monoclinic PdIBr (Pc) | r2SCAN+rVV10 | magnetization M 0.0 μ_B/atom
CrVO3 (R32) | r2SCAN+U | magnetization M 0.0 μ_B/atom
hexagonal V₂OsBe₃ (P6₃/mmc) | r2SCAN | magnetization M 0.0 μ_B/atom
trigonal Nb₃TeBr₄Cl₃ (P3m1) | r2SCAN+rVV10 | magnetization M 0.0 μ_B/atom
cubic Mn₄Fe₇Ge₄ (P-43m) | PBE | magnetization M 0.0 μ_B/atom
Sr2MnSbO6 (I4/m) | r2SCAN+U+rVV10 | magnetization M 0.4 μ_B/atom
rhombohedral lithium metaantimonate (R-3) | HSE06 | magnetization M 0.0 μ_B/atom
hexagonal Ba₅HgSb₃ (P6₃/mcm) | r2SCAN | magnetization M 0.0 μ_B/atom
tetragonal Mg₃Ti₄Nb₂N₉ (I4₁/a) | r2SCAN | magnetization M 0.0 μ_B/atom
hexagonal GdGa₂ (P6₃/mmc) | PBE | magnetization M 0.0 μ_B/atom
Tl2Sn2S5 (C2/c) | PBE | magnetization M 0.0 μ_B/atom
monoclinic Mn₆P₂N (C2/m) | PBEsol | magnetization M 0.0 μ_B/atom